Calculated properties

RPBE run on fcc nickel, vacancy-mediated Mg diffusion on the Ni sublattice, path: the lowest for long-range travel (remark: this method missed its lab check) finished: lowest principal value of the saddle's elastic dipole less the ground state's orientation average (positive if it expands the crystal) = -2.1 eV, middle principal value of the saddle's elastic dipole less the ground state's orientation average (positive if it expands the crystal) = 0.7 eV, highest principal value of the saddle's elastic dipole less the ground state's orientation average (positive if it expands the crystal) = 7.5 eV
PBEsol run on alpha-quartz germanium oxide, diffusion of interstitial Sb, path: the lowest for long-range travel along one line, charge +3 (remark: a rival form or path lies close; not checked against measurements) finished: lowest principal value of the saddle's elastic dipole less the ground state's orientation average (positive if it expands the crystal) = -2.7 eV, middle principal value of the saddle's elastic dipole less the ground state's orientation average (positive if it expands the crystal) = 1.6 eV, highest principal value of the saddle's elastic dipole less the ground state's orientation average (positive if it expands the crystal) = 2.0 eV